First-principles data

compound  space group  case  measured  theory  remark  result
tetragonal WNi  P4/mmm, No. 123  (001) in-plane biaxial strain of +0.8%  -  LDA+SOC  -  density of states within about 0.2 eV of the Fermi level 0.892 states/eV per atom; mean Fermi velocity 4.003 10⁵ m/s
orthorhombic HfTi4C2N3  Imm2, No. 44  (001) in-plane biaxial strain of +1%  -  GGA-PBE  -  lattice constant a 3.118 Å; lattice constant b 4.383 Å; lattice constant c 15.33 Å; density 6.912 g/cm³; mean distance to the nearest neighbour 2.154 Å; shortest distance from Ti to its first shell of neighbours 2.116 Å
hexagonal Sc2InAlO6  P-6m2, No. 187  in the Sc2GaAlO6 lattice  -  GGA-PBEsol  -  calculated smallest direct gap 3.134 eV
hexagonal MnTe  -  ferromagnetic  MnTe (NiAs type, P63/mmc): ordered moment = 5 μB (for Mn)  GGA-PBE  -  density of states within about 0.4 eV of the Fermi level 0.760 states/eV per atom; spin polarisation near the Fermi level -14.91 %; largest spin moment on one atom 3.803 μB
Zn4S3O  Cm  +1.2% biaxial strain in the (010) plane  -  PBE+D3(BJ)  -  volume 18 Å³/atom
monoclinic Ga3AlN2P2  Cm, No. 8  under uniaxial strain of -2.4% in the [010] direction  -  r²SCAN  -  calculated band gap 0.0 eV
hexagonal KLiTe2  P63/mmc, No. 194  external pressure of 6 GPa  -  PW91  -  calculated band gap 0.0 eV
rhombohedral Al2PAs  R3m, No. 160  -  -  PET-OMAD-S (machine-learned potential)  -  elastic constant C44 33.55 GPa; Poisson's ratio (Hill average) 0.283; Vickers hardness (empirical estimate) 5.818 GPa; longitudinal speed of sound in a polycrystal 6.438 km/s; transverse speed of sound in a polycrystal 3.544 km/s; elastic Debye temperature 422.1 K
CdI2-type SnSe2  -  +3% strain along the [1-100] axis, no transverse cell relaxation  -  SevenNet-0+D3(BJ) (machine-learned potential)  -  energy relative to the unstrained cell 5.578 meV/atom; uniaxial stress, positive in tension 2.304 GPa
orthorhombic Lu2YAl3O9  Cmmm, No. 65  in the La2YAl3O9 lattice  -  GGA-PBE  -  calculated band gap 2.9 eV
CdZnW2O8  P2  -  -  LDA  -  volume 11 Å³/atom
tetragonal LaMnSi  P4/nmm, No. 129  ferromagnetic  LaMnSi (PbFCl type, P4/nmm): saturation moment per atom = 0.08 μB  LDA  -  net magnetic moment 0.6 μB/atom
orthorhombic Sn2PbSi  Pmm2, No. 25  -  -  MACE-MPA-0 (machine-learned potential)  -  volume 33 Å³/atom
rhombohedral K2O6BrCl  R3m, No. 160  under uniaxial strain of +1.2% in the [1-100] direction  -  GGA-PBEsol  -  volume 17 Å³/atom
rhombohedral ZnSnO3  R32, No. 155  -  -  MACE-MPA-0 (machine-learned potential)  -  shear modulus (Hill average) 49.81 GPa; Young's modulus (Hill average) 135.2 GPa; elastic constant C11 246.6 GPa; elastic constant C12 141.7 GPa; elastic constant C13 101.1 GPa; elastic constant C33 238.2 GPa
V2AlC MAX phase  P63/mmc  -1.2% uniaxial strain along [11-20]  -  GGA-PBEsol  -  density of states within about 0.2 eV of the Fermi level 0.550 states/eV per atom; energy relative to the unstrained cell 1.781 meV/atom; uniaxial stress, positive in tension -3.847 GPa
trigonal Hf4Sn2CN  P-3m1, No. 164  -  -  PET-OMat-S (machine-learned potential)  without LO-TO splitting  highest zone-center phonon frequency 592 cm-1
orthorhombic Al3P2As  Pmm2, No. 25  sheared by +3.6% between the [001] and [100] axes  -  HSE06@PBE  -  calculated smallest direct gap 2.045 eV
orthorhombic Fe3Co4Ni5  Pmmm, No. 47  -  -  LDA  -  density of states within about 0.4 eV of the Fermi level 0.970 states/eV per atom; spin polarisation near the Fermi level -47.49 %; largest spin moment on one atom 2.669 μB
orthorhombic BaPbZr2O6  Pmm2, No. 25  -  -  LDA  -  calculated band gap 3.4 eV
AlB2-type ZrB2  P6/mmm  +3.6% uniaxial strain along [11-20], other dimensions held  -  r²SCAN  without LO-TO splitting  highest zone-center phonon frequency 762 cm-1
rhombohedral ZrTa4C5  R-3m, No. 166  (0001) in-plane biaxial strain of -3%  -  GGA-PBEsol  -  lattice constant a 3.072 Å; lattice constant c 39.72 Å; density 13.43 g/cm³; mean distance to the nearest neighbour 2.201 Å; shortest distance from C to its first shell of neighbours 2.182 Å; longest distance from C to its first shell of neighbours 2.280 Å
hexagonal Pd6Ge2Si  P-62m, No. 189  (0001) in-plane biaxial strain of +2.4%  -  GGA-PBE  -  density of states within about 0.2 eV of the Fermi level 0.259 states/eV per atom; mean in-plane stress, positive in tension 2.314 GPa
hexagonal SnSSe  P63mc, No. 186  (0001) in-plane biaxial strain of +1.6%  -  B3PW91  -  calculated smallest direct gap 1.908 eV